[r²SCAN] Ba(SCN)Cl (space group P2₁/m): G = 14 GPa, Young's modulus E = 35 GPa
[a search for surface states (r²SCAN+rVV10)] MgGa₂SiN₄ (space group Pmn2₁) (remark: may differ on a face or cut of like energy): calculated energy range of the band gap covered by surface states = 0.75 eV, calculated band gap narrowing due to occupied surface states = 0.32 eV, calculated energy depth to which empty surface states extend into the bandgap = 0.43 eV
[r²SCAN] CoNi₆Cu intermetallic (space group R-3m): G = 97 GPa, Young's modulus E = 252 GPa
[r²SCAN] GdRhIn intermetallic (space group P-62m): formation energy from the elements = -0.79 eV/atom
[r²SCAN+rVV10] sudburyite (palladium antimonide) (space group P6₃/mmc): theoretical density = 9.31 g cm⁻³, cohesive energy per atom = 4.05 eV/atom, DOS at E_F = 0.399 per eV per atom; vs experimental value: density = 9.41 g/cm³ (sudburyite, X-ray density)
[OFR2] L12 Pd₃Au: theoretical density = 14.06 g cm⁻³, DOS at E_F = 1.41 per eV per atom
[r²SCAN] copper manganese telluride Cu₂MnTe₃ (space group P2₁/m), (10-1)-oriented surface: DFT-r2SCAN adsorption energy of atomic fluorine = 1.096 eV
[r²SCAN] CoCu intermetallic (space group R-3m): G = 81 GPa, Young's modulus E = 213 GPa